PBEsol ΔSCF on r2SCAN+rVV10 geometries run on bare W(110) surface, surface W atom (bonded to 10 W, and to 2 C and W of the adsorbate; 0.1 Å above the adsorbate-free surface's top heavy atom) beside intact adsorbed W(CO)6, adsorbed at a surface density of 0.88 × 10¹⁴ per cm² (remark: its lab check passed, but had no case like this; partly dissociated, with a bond stretched by over 18%; at best metastable, as a reacted form is lower) finished: W 4f7/2 core-level binding energy (CLBE, Fermi-level reference, aligned to one measured peak) = 31.44 eV, ΔBE(W 4f7/2) vs. the substrate peak = 0.05 eV